1. (2×1)-reconstructed silicon (100) surface with one hydrogen atom bonded to each dimer atom, one impact of a neutral 25 eV Ar atom, incident along the normal, on a line that passes 1.92 Å from Si 1.2 Å below the top and 0.14 Å from Si 2.5 Å below the top, slab at 0 K, at the moment of the greatest force on the projectile: r2SCAN molecular dynamics (remark: one trajectory, not a mean) force experienced by the projectile 26.5 eV/Å, internuclear distance between the projectile and the closest Si atom 1.60 Å, E$_{kin}$ of the projectile 5.22 eV